NiRu₃ (No. 123); PET-OMat-S (machine-learned potential); Voigt–Reuss–Hill shear modulus 141.1 GPa; VRH-averaged elastic modulus E 358.6 GPa; polycrystalline Poisson's ratio ν (Hill average) 0.271; polycrystalline longitudinal elastic wave velocity vl 6.260 km/s; transverse acoustic velocity vT in polycrystalline form 3.510 km/s; Debye temperature derived from elastic moduli 493.1 K
Bi₃Ga₂In₃P₂ (No. 160); PET-OMat-S (machine-learned potential); Voigt–Reuss–Hill shear modulus 14.37 GPa; VRH-averaged elastic modulus E 38.25 GPa; stiffness matrix element C11 54.22 GPa; stiffness matrix element C12 26.09 GPa; stiffness matrix element C13 27.87 GPa; stiffness matrix element C33 69.50 GPa
AsPd₂Te (No. 187); MACE-MPA-0 (machine-learned potential); Voigt–Reuss–Hill shear modulus 15.79 GPa; VRH-averaged elastic modulus E 45.27 GPa; stiffness matrix element C11 145.4 GPa; stiffness matrix element C12 117.1 GPa; stiffness matrix element C13 87.87 GPa; stiffness matrix element C33 147.3 GPa
Co₄FePt (No. 191); EAM (force field); Voigt–Reuss–Hill shear modulus 62.76 GPa; VRH-averaged elastic modulus E 171.1 GPa; stiffness matrix element C11 342.1 GPa; stiffness matrix element C12 183.9 GPa; stiffness matrix element C13 112.5 GPa; stiffness matrix element C33 379.4 GPa
AlCu₄Li (No. 12); PET-OMAD-S (machine-learned potential); Voigt–Reuss–Hill shear modulus 45.07 GPa; VRH-averaged elastic modulus E 119.3 GPa; polycrystalline Poisson's ratio ν (Hill average) 0.324; polycrystalline longitudinal elastic wave velocity vl 5.080 km/s; transverse acoustic velocity vT in polycrystalline form 2.593 km/s; Debye temperature derived from elastic moduli 378.9 K
BrHOPb (No. 186); MACE-MPA-0 (machine-learned potential); Voigt–Reuss–Hill shear modulus 11.70 GPa; VRH-averaged elastic modulus E 31.80 GPa; stiffness matrix element C11 54.35 GPa; stiffness matrix element C12 31.70 GPa; stiffness matrix element C13 27.39 GPa; stiffness matrix element C33 56.11 GPa
TiIrGe (P-62m); MACE-MPA-0 (machine-learned potential); Voigt–Reuss–Hill shear modulus 73.09 GPa; VRH-averaged elastic modulus E 196.3 GPa; ΔE relative to Pnma 34.58 meV/atom; polycrystalline Poisson's ratio ν (Hill average) 0.343; polycrystalline longitudinal elastic wave velocity vl 5.204 km/s; transverse acoustic velocity vT in polycrystalline form 2.547 km/s
Ga₅N₃P₂ (No. 160); SevenNet-l3i5 (machine-learned potential); Voigt–Reuss–Hill shear modulus 43.33 GPa; VRH-averaged elastic modulus E 113.7 GPa; stiffness matrix element C11 140.7 GPa; stiffness matrix element C12 59.34 GPa; stiffness matrix element C13 75.12 GPa; stiffness matrix element C33 236.9 GPa